| Formula | Symmetry | Method | Remark | Result |
|---|---|---|---|---|
| Pd2InAl | P4/mmm | r2SCAN | - | cell volume per atom 15.8 Å³/atom |
| Ta2ZrSi3C6 | P3m1 | PBEsol | - | electronic density of states near the Fermi level (within about 0.4 eV) 0.316 states/eV per atom |
| Ti3NbMoGe3 | P4mm | SevenNet-l3i5 (machine-learned potential) | doubtful: it relaxed to a cell whose proportions differ from the given one's by over 8%; without LO-TO splitting | highest Γ-point phonon frequency 261 cm⁻¹ |
| CdSiP2 | I-42d | LDA | - | cell volume per atom 20.6 Å³/atom |